{"formula": "vanadium tungsten silicide (V₂WSi₂)", "sg": "P4/mbm", "xc": "MACE-MPA-0 (machine-learned potential)", "lowest optical phonon at the zone centre (negative if imaginary) [cm⁻¹]": 81.70}
{"formula": "aluminum tetraoxycarbide", "sg": "Cmc2₁", "xc": "DFT-r2SCAN", "lowest optical phonon at the zone centre (negative if imaginary) [cm⁻¹]": 158.5, "mean electronic relative permittivity": 3.143, "long-wavelength refractive index (mean over directions)": 1.773, "experiment": "Al4CO4 (orthorhombic): refractive index = 1.985 (at 589 nm, least principal value)"}
{"formula": "NaLiZnO2", "sg": "P3m1", "xc": "DFT (LDA)", "energy of formation [eV/atom]": -1.88}
{"formula": "BaTiAsPS₈", "sg": "P3", "xc": "PET-OMAD-S+D3(BJ) (machine-learned potential)", "shear modulus (Hill average) [GPa]": 30.26, "Young's modulus (Hill average) [GPa]": 72.97, "highest zone-centre vibration of the computed cell [cm⁻¹]": 584.8, "Poisson's ratio (Hill average)": 0.206, "longitudinal speed of sound in a polycrystal [km/s]": 4.662, "transverse speed of sound in a polycrystal [km/s]": 2.837}
{"formula": "KRb₃I₄Br₂Cl₂", "sg": "P1", "xc": "DFT-HSE06", "mean electron mass [m_e]": 0.86}
{"formula": "LuSc₂InGaN₅", "sg": "Imm2", "xc": "SevenNet-0+D3(BJ) (machine-learned potential)", "energy of formation [eV/atom]": -1.26}
{"formula": "SrPdAuSiGe", "sg": "C2", "xc": "DFT-r2SCAN", "density of states within about 0.4 eV of the Fermi level [states/eV per atom]": 0.419, "highest zone-centre vibration of the computed cell [cm⁻¹]": 297.4, "energy of mixing from SrPdAuSi2 and SrPdAuGe2 in the I-4m2 structure [meV/atom]": -1.631}
{"formula": "zirconium nickel arsenide (ZrNi₂As₂)", "sg": "P3̄m1", "xc": "DFT (LDA)", "density of states within about 0.2 eV of the Fermi level [states/eV per atom]": 0.631}